## ordered Si0.5Sn0.5 (space group I-4, tetragonal), cobalt incorporated on the silicon sublattice (next to 4 Si), 1 of 15 replaced
DFT-r2SCAN results
a-axis length: 9.440 Å
length of lattice vector c: 5.963 Å
mean dopant–neighbour distance over the 4 closest atoms: 2.235 Å
ΔV_atom/V_atom: -1.116 %

## stannite Cu2ZnSiTe4 (space group I-42m), Na substituting for Cu, 1 in 10
DFT-r2SCAN results
a-axis length: 5.997 Å
length of lattice vector c: 12.07 Å
mean dopant–neighbour distance over the 4 closest atoms: 2.859 Å
ΔV_atom/V_atom: 2.117 %